DFT results

r²SCAN predicts that BeCdSnO4 (P-42c, #112) has a formation energy of -1.8 eV/atom.
MEAM (force field) predicts that Fe7Co3 (P3m1) has a shear modulus (Hill average) of 58.81 GPa, a Young's modulus (Hill average) of 159.8 GPa, an elastic constant C11 of 263.2 GPa, an elastic constant C12 of 158.4 GPa, an elastic constant C13 of 132.5 GPa and an elastic constant C33 of 323.0 GPa.
LC-ωPBE predicts that CaS2C2O6Br6 (R-3) has a calculated band gap of 10.5 eV.
SCAN gives Ni3Ga (I4/mmm, #139) (remark: doubtful: it includes the strain energy of another functional's geometry) a formation energy of -0.2 eV/atom.
rev-vdW-DF2 gives HgPbS (P3m1, #156) a volume of 29 Å³/atom.
GGA-PBEsol gives Mn3Fe4Co (P2/m) (at 5 GPa) a density of states within about 0.2 eV of the Fermi level of 1.435 states/eV per atom, a spin polarisation near the Fermi level of 30.35 % and a largest spin moment on one atom of 2.142 μB.
HSE06+D3 gives WSe2 (P-6m2, #187) ((0001)-plane biaxial strain: +3%) a strain normal to the (0001) plane of -1.017 %.
PET-MAD-S 1.6+D3(BJ) (machine-learned potential) predicts that γ-nitrogen (N) (under 4 GPa) has a volume of 15 Å³/atom.
revPBE0 gives In5C3N (P63mc, #186) ((10-10)-plane biaxial strain: +1.5%) a calculated band gap of 0.3 eV.
HSE predicts that D022 NbAl3 (I4/mmm, #139) ((110)-plane biaxial strain: -2%) has a density of states within about 0.2 eV of the Fermi level of 0.113 states/eV per atom, an energy relative to the unstrained cell of 14.63 meV/atom and a mean in-plane stress, positive in tension of -7.768 GPa.
MACE-MPA-0 (machine-learned potential) predicts that CuCr5Se8 (F-43m, #216) (+2.4% (001) biaxial strain, out-of-plane dimension fixed) has an energy relative to the unstrained cell of 10.41 meV/atom and a mean in-plane stress, positive in tension of 3.140 GPa.
GGA-PBEsol gives FeCoPd4Cu10 (C2/m) (on the lattice of FeCoPd4Ni10) a density of states within about 0.4 eV of the Fermi level of 0.653 states/eV per atom, a spin polarisation near the Fermi level of -40.10 % and a largest spin moment on one atom of 2.633 μB.
HSE predicts that CoCu11 (C2/m, #12) ((010)-plane biaxial strain: +1.5%) has a net magnetic moment of 0.2 μB/atom.
r²SCAN+SOC predicts that CCl3F3Si (C2/m) (remark: doubtful: it includes the strain energy of another functional's geometry) has a formation energy of -1.6 eV/atom.
DFT-LDA gives V2FeNi3 (P4/mmm, #123) a net magnetic moment of 0.5 μB/atom.
GGA-PBEsol gives CrFe5Si2 (I4/mmm, #139) (fixed CrFe5Al2 cell) (remark: doubtful) a density of states within about 0.2 eV of the Fermi level of 0.894 states/eV per atom, a spin polarisation near the Fermi level of -16.59 %, a shear modulus (Hill average) of 99.00 GPa, a Young's modulus (Hill average) of 254.2 GPa, an elastic constant C11 of 343.8 GPa and an elastic constant C12 of 58.90 GPa.
HSE gives Sr2RuFeO6 (C2/m, #12) ([100] axis strained uniaxially by -1%) a uniaxial stress, positive in tension of -2.532 GPa.
SevenNet-0 (machine-learned potential) predicts that HfIrAg (Cmcm, #63) (remark: doubtful: it relaxed to a cell whose proportions differ from the given one's by over 8%) has a shear modulus (Hill average) of 20.91 GPa, a Young's modulus (Hill average) of 60.00 GPa, a Poisson's ratio (Hill average) of 0.435, a longitudinal speed of sound in a polycrystal of 3.479 km/s, a transverse speed of sound in a polycrystal of 1.182 km/s and an elastic Debye temperature of 153.6 K.
GGA-PBEsol gives Ag2Zn5Al (Pbam, #55) (+3% (010) biaxial strain, out-of-plane dimension fixed) a density of states within about 0.4 eV of the Fermi level of 0.308 states/eV per atom and a mean in-plane stress, positive in tension of 4.888 GPa.
GGA-PBEsol predicts that URuSn5 (P4/mmm, #123) (remark: without LO-TO splitting) has a highest zone-center phonon frequency of 193 cm-1.
DFT-LDA gives Ti3V3MoCo (R-3, #148) a density of states within about 0.4 eV of the Fermi level of 1.226 states/eV per atom.
mBJ predicts that Tl3TeO3F3 (R3, #146) has a calculated smallest direct gap of 3.684 eV.
r²SCAN+D3(BJ) predicts that VPtSe2Te2 (Cm, #8) (uud state) has a net magnetic moment of 0.1 μB/atom.
PBEsol+U gives Ag2ZnSnS4 (I-42m) a median energy of the optical transitions of 4.085 eV.